Simulation summary

[HSE06] Rb4I7Cl (Amm2) (remark: doubtful: the cell and its end members may not have kept one structure): alloy formation enthalpy from the I4/mmm parent compounds RbCl2 and RbI2 = 13.21 meV atom⁻¹